Simulation summary

## gas-phase conversion of SiCl4 to SiCl3OC(CH3)(O) via protonolysis by CH3C(O)OH with release of HCl
ωB97X-D3(BJ) results
Si–Cl interatomic distance for the bond that reacts in the first reactant: 2.02 Å
Mayer's bond order for the reacting silicon-chlorine bond in the first-listed reactant: 1.25
q_Hirshfeld(Si) in the first reactant: 0.34 e
reacting H-O bond distance in reactant 2: 0.97 Å
Mayer bond index for the H-O bond that reacts in the second reactant: 0.95

## intermediate in the aqueous cleavage of the Si-Cl bond of Si(SiH3)3-Cl (a cluster model of silicon after a halogen's etch) by HF2⁻, 1 further explicit water, etchant at 1 mol/L, associative path; at this point: adduct
B3LYP-D4/C-PCM results
internuclear distance of the scissile Si–Cl bond to the leaving group: 2.718 Å
length of the new Si-F bond: 1.732 Å
angle θ between the newly formed bond and the bond to the leaving group (LG): 180 °